Calculated properties

1. RhTeCl [C2/m, No. 12], 2D sheet, N = 2 layers: r2SCAN+rVV10 m_e* 0.44 m₀
2. ordered Ta₁.₅Nb₀.₅SnO₆ [P1, No. 1]: GGA-PBEsol (remark: doubtful) m_e* 1.90 m₀
3. GaCl [C2/m, No. 12], 2D sheet, layer number N = 1: r2SCAN+D4 m_e* 0.10 m₀
4. Hf3SiO8 [Immm]: r²SCAN m_e* 0.88 m₀
5. CoLiNa₂H₆ [P3̄m1, No. 164]: r²SCAN m_e* 0.72 m₀
6. ZrSn2PtSe8 [C2], sheet, 2 layers: HSE m_e* 0.81 m₀
7. Cd₂BaRb₂S₄ [C2/m, No. 12]: r²SCAN m_e* 0.31 m₀
8. B₄PAsSb₂ [R3m, No. 160]: vdW-DF2 m_e* 0.34 m₀